Calculated properties

A substitutional vanadium impurity at the zirconium site in monoclinic zirconium oxide (charge -2, spin 3/2, about C1 symmetry, nucleus: V with 6 O at 2.05 to 2.30 Å, part of the defect and with the most spin) was studied in PBEsol on HSE06 geometries (remark: transition-metal guests' couplings missed their lab check; the orbital term is left out, and may be large), where its isotropic ⁵¹V hyperfine coupling a equals -116 MHz and its axial ⁵¹V hyperfine coupling b (A∥ = a + 2b) equals 5.08 MHz.
Os_Al in wurtzite aluminium nitride [P6₃mc] (charge state +2, total spin 1/2, point group approx. Cs) was studied in r2SCAN on HSE06 geometries, where its net spin on all the Al atoms equals 0.07 electrons, its net spin on all the N atoms equals 0.31 electrons and its net spin on all the Os atoms equals 0.62 electrons.
Within PBEsol, antipolar Pbca-HfO₂ with 6.25% of the host cations replaced by scandium and 6.25% by phosphorus (σ = 0, single SQS configuration, Hf₂₈Sc₂P₂O₆₄) (remark: not checked against measurements) is found to have a shortest edge of the pseudocubic cell of 5.014 Å, a middle edge of the pseudocubic cell of 5.063 Å and a longest edge of the pseudocubic cell of 5.190 Å.
Within HISS, a vacant O site near the interface of orthorhombic-phase Hf₀.₅Zr₀.₅O₂(100) on amorphous Al₂O₃ (site 2.1 Å inside orthorhombic Hf₀.₅Zr₀.₅O₂, counted from interface 1, coordinated to 2 Hf and 1 Zr) (remark: one site in one model; the same calculation in HSE06 missed its lab check) is found to have an effective correlation energy U (charge +1) of 0.40 eV, an effective correlation energy U (charge 0) of 1.16 eV and an effective correlation energy U (charge -1) of -0.32 eV.
The (Hᵢ–Ti_Hf) defect complex in HfO₂ (hafnium dioxide) [Pca2₁] (charge 0, spin 1/2, about C1 symmetry, nucleus: O with 1 Ti at 2.09 Å and 3 Hf at 2.11 to 2.21 Å, 2.09 Å from the atom with the most spin) was studied in DD-PBE0 on HSE06 geometries (remark: the electron may be partly the host's own), where its isotropic ¹⁷O hyperfine coupling a equals 2.44 MHz, its axial ¹⁷O hyperfine coupling b (A∥ = a + 2b) equals -1.62 MHz, its quadrupole coupling eQVzz/h of ¹⁷O equals -1.37 MHz and its net spin on the atom (in its Voronoi cell) equals 0.007 electrons.
O_i near the m-ZrO₂(001)/a-SiO₂ interface (d = 4.1 Å from interface 1 into a-SiO₂, bonding: 2 Si (q = 0), 2 Si (q = -2)) was studied in r2SCAN (remark: one site in one model; a metastable level in HSE06; includes a wider rearrangement of the stack; the defect moves or rebonds away from this site; not converged with the cell's size; its depth differs with its charge; the same calculation in HSE06 missed its lab check), where its transition level above valence band of monoclinic ZrO2 (-1/-2) equals 1.24 eV.
The reaction W-O + H2O → W-OH + H-O of one molecule with one W-O bond in a-WO₃ (representative scissile bond of 1.94 Å, attacked W center 6-fold coordinated by O, departing O 2-fold by W with a bond angle of 121°) was studied in rev-vdW-DF2 on r2SCAN+rVV10 geometries (remark: barely checked against measurements; a learned potential made the glass; other bonds change too; its cells are open ones, with large voids; probably about 0.2 eV too low, to judge by coupled cluster on molecules; the search is unsure in glasses with a metal; the highest of 2 saddles; includes the molecule's move from another atom, where it may react more easily; a higher saddle may lie on the way), where its activation barrier (from the molecule's lowest state beside the bond) equals 1.33 eV.
Within r2SCAN, Ga on Hf's site near the interface of amorphous HfO2 on amorphous InGaZnO4 (1.7 Å into the amorphous HfO2 from interface 2, at a site bonded to 6 O) (remark: one site in one model; shallow levels aren't counted) is found to have a stable charge with the Fermi level at the VBM of amorphous InGaZnO4 of 1 e and a stable charge with the Fermi level at the CBM of amorphous InGaZnO4 of -1 e.
Within r2SCAN, an O atom (bonded to 2 In and 2 Zn; to 1 In and 3 Zn without the defect; 3.24 Å from the defect) at an O vacancy with one H 3.7 Å away (charge -1; as H on metal; the missing O was bonded to 2 Ga and 1 Zn; the metals nearest to the vacant site are Zn at 1.4 Å, In at 1.9 Å, Zn at 2.3 Å, Ga at 3.0 Å and Zn at 3.3 Å) in amorphous In-Ga-Zn oxide (In:Ga:Zn = 1:1:2) (remark: not checked against measurements; a learned potential made the glass; metals trap two of the electrons, and in HSE06 such forms are almost never as stable as charge +1; without the cell's charged background, about 0.2 eV higher per unit of positive charge; with the core hole its sign may differ) is found to have an initial-state O 1s binding-energy shift (relative to its element's mean in the defect-free film) of -0.43 eV and an initial-state O 1s binding-energy shift (relative to the same atom without the defect) of -0.54 eV.
Within DD-PBE0 on HSE06 geometries, the (In_Si–C_Si) defect complex in elemental silicon-I (charge 0, spin 1/2, about Cs symmetry, nucleus: Si with 4 Si at 2.36 Å, 3.78 Å from the atom with the most spin, mean of 2 alike, the higher in isotropic coupling's size of 2 such) (remark: the cell is far too small for this state) is found to have a net spin on the atom (in its Voronoi cell) of 0.020 electrons.
thermal atomic layer deposition of iridium on the Ir(211) surface from Ir(EtCp)(chd) followed by O₂ (doses: 10 Pa for 2 s then 100 Pa for 10 s, with 5 s purges, chd: 1,3-cyclohexadiene) was studied in a mean-field microkinetic model on optB88-vdW//rev-vdW-DF2 (worse than guessing on published processes) (remark: this model missed its lab check; every site acts as a step edge in the model; the precursor already loosens a ligand as it lands; the model has no sink for the precursor's carbon, so any that stays limits growth; crowding rests on a rough rule; unlimited, CVD-like growth from an endless supply of gas, with solid C favoured; not yet steady), where its net Ir growth per cycle (100 °C) equals 190 atoms/nm².
A Zn atom (bonded to 4 O; 3.64 Å from the defect) at an O vacancy with one H 3.7 Å away (charge -1; as H on metal; the missing O was bonded to 4 Zn; the metals nearest to the vacant site are Zn at 1.3 Å, Zn at 1.7 Å, Zn at 1.7 Å, Zn at 2.8 Å and In at 3.3 Å) in amorphous ternary oxide containing indium and zinc in a mole ratio of 1 to 3 was studied in r2SCAN (remark: such values missed their lab check; a learned potential made the glass; it may ionize in a larger cell; metals trap two of the electrons, and in HSE06 such forms are almost never as stable as charge +1; includes a lasting rearrangement of the glass), where its quadrupole coupling C_Q of ⁶⁷Zn equals 28.0 MHz and its field-gradient asymmetry η equals 0.73.
Within HSE06 ΔSCF on r2SCAN+rVV10 geometries, a C atom (in C4H10AlO; bonded to 3 H and Al) of reacted AlMe2(OiPr) (split into C4H10AlO (on Ga and O) and CH3 (on Ga)) on clean β-Ga₂O₃(010) surface (at a coverage of 0.73/nm²) (remark: not checked against measurements; the surface is metastable, as it has a lower form; other products may be lower) is found to have a core-level C 1s binding-energy shift (relative to C bonded to 3 H and Al in gaseous AlMe2(OiPr)) of -0.91 eV.
an As vacancy near the interface of Al2O3 on As-terminated GaAs(001) (3.6 Å into the GaAs from interface 1, the upper As-terminated (001) face of GaAs against Al2O3, at a site bonded to 4 Ga) was studied in HSE06 (remark: one site in one model; the defect moves or rebonds away from this site; not converged with the cell's size; this method missed its lab check), where its transition level above valence band of GaAs (-1/-3) equals 1.11 eV, its transition level below conduction band of GaAs (-1/-3) equals 0.14 eV, its transition level above valence band of amorphous Al2O3 (-1/-3) equals 5.07 eV and its transition level below conduction band of amorphous Al2O3 (-1/-3) equals 0.37 eV.
Within DD-r2SCAN, the (Nᵢ–Si_Ga) defect complex in α-gallium(III) nitride (most stable configuration of each charge state) (remark: not checked against measurements) is found to have a transition level above valence band (+1/0) of 2.07 eV, a pressure coefficient of the transition level's height above the valence band (+1/0) of -3 meV/GPa and a pressure coefficient of the transition level's depth below the conduction band (+1/0) of 41 meV/GPa.
Within harmonic transition-state theory on r2SCAN+rVV10//rev-vdW-DF2, CH₃CH(CH₃)OH* dissociation to CH₃CH(CH₃)O* + H* on C₆H₆/Mo(110) with 1.7 C₆H₆ species/nm² (1.75 nm² of surface per periodic cell) (remark: the same calculation in rev-vdW-DF2 missed its lab check on clean surfaces' barriers; may be too fast, as any rise to the separated fragments isn't counted) is found to have a log10 of the forward rate constant in s⁻¹ (200 °C) of 12.8, a log10 of the forward rate constant in s⁻¹ (300 °C) of 12.8 and a log10 of the forward rate constant in s⁻¹ (400 °C) of 12.8.
Within r2SCAN+rVV10//rev-vdW-DF2, CHCCHCH(O)CCHC(ads) → CHCCH(O)CHCCH(ads) + C(ads) on Rh(100) (remark: not checked against measurements) is found to have a reaction energy (each species adsorbed separately) of -1.11 eV.
the reaction Ru(cymene)(chd)* + O* → Ru(chd)* + cyclo[C(CH(CH3)2)CHCHC(CH3)(O)CHCH]* on Ru(10-15) precovered with 5.9 O per nm² (1.69 nm² cell, chd: 1,3-cyclohexadiene, cymene: p-cymene) was studied in harmonic transition-state theory on r2SCAN+rVV10//rev-vdW-DF2 (remark: the same calculation in rev-vdW-DF2 missed its lab check on clean surfaces' barriers; the layer rearranges into a higher form than its reference, and a lower one may exist; an adsorbate's ring lies on the surface, and has nearly left its metal; an adsorbed state may be short-lived; it may split as it lands; the search may have missed a lower arrangement of the layer; an earlier saddle may be higher; may be too fast, as any rise to the separated fragments isn't counted), where its log10 of the forward rate constant in s⁻¹ (200 °C, per site at unit coverages) equals -11.0, its log10 of the forward rate constant in s⁻¹ (300 °C, per site at unit coverages) equals -6.8 and its log10 of the forward rate constant in s⁻¹ (400 °C, per site at unit coverages) equals -3.9.
the gas-phase reaction Ru(C2H5)Cp(CO)2 + SiH(OSiH3)3 → RuH(C2H5)(CO)2 + Si(OSiH3)3(cyclo[CHCHCHCHCH]) (second reactant: a molecular model of a hydride; surface modeled: silica) was studied in transition-state theory with Eckart tunneling on PBE0-D3(BJ)//ωB97X-D3(BJ) (remark: not checked against measurements), where its log10 of the rate constant in cm³ molecule⁻¹ s⁻¹ (100 °C, high-pressure limit) equals -41.7, its log10 of the rate constant in cm³ molecule⁻¹ s⁻¹ (200 °C, high-pressure limit) equals -36.5, its log10 of the rate constant in cm³ molecule⁻¹ s⁻¹ (300 °C, high-pressure limit) equals -33.0 and its log10 of the rate constant in cm³ molecule⁻¹ s⁻¹ (400 °C, high-pressure limit) equals -30.6.
The (Hᵢ–O_P) defect complex in zincblende indium(III) phosphide [F-43m] (charge +2, Cs symmetry, atom: the defect's O, with 1 H and 2 In as neighbours) was studied in r2SCAN (remark: the structure may be metastable in r2SCAN), where its on-site force constant (stiffest axis, with all other atoms held) equals 47.2 eV/Å², its on-site force constant (middle axis, with all other atoms held) equals 6.80 eV/Å² and its on-site force constant (softest axis, with all other atoms held) equals 2.74 eV/Å².
An O atom (bonded to 3 Zn; 3.15 Å from the defect) at interstitial H (charge -1; as H on metal; nearest metals Zn at 1.7 Å, Zn at 1.7 Å, Zn at 2.6 Å, Ga at 2.7 Å and Zn at 2.7 Å) in amorphous ternary oxide containing gallium and zinc in a mole ratio of 1 to 2 was studied in r2SCAN (remark: such values missed their lab check; a learned potential made the glass; usually not the lowest form at this charge), where its quadrupole coupling C_Q of ¹⁷O equals 4.86 MHz and its field-gradient asymmetry η equals 0.30.
Within RPBE//r2SCAN+rVV10, the reaction Al(Me2amd)* + F* + H(Me2amd)(g) → Al(Me2amd)2* + HF(g) (Me2amd = N,N'-dimethylacetamidinate) at a top Al atom (originally bonded to 3 F and 3 O) on fluorinated α-Al2O3(0001), with 10.2 F per nm² (in a rebuilt form of the surface, 1.37 nm² cell) (remark: not checked against measurements; the surface has many rebuilt forms, and lower ones may exist) is found to have a reaction energy of the ligand's uptake of 1.24 eV.
Within HSE06-D3(BJ)//r2SCAN+rVV10, the reaction Ga(CH3)3(g) → Ga(CH3)2* + CH3* (dissociative adsorption; Ga(CH3)2 goes to the In adatom and CH3 to the In rest atom) at an adatom and the nearest rest atom (bare In and bare In) on clean InN(0001) 2x2, In adatom model (cell cross-section 1.30 nm² parallel to the surface) (remark: not checked against measurements) is found to have a reaction energy (from the separated reactants to the product) of -1.44 eV.
the reaction CO* → C* + O* on Si-terminated ZrSi2(021) (axes c < a < b) was studied in r2SCAN+rVV10//rev-vdW-DF2 (remark: not checked against measurements), where its reaction energy (each species adsorbed separately) equals -1.96 eV.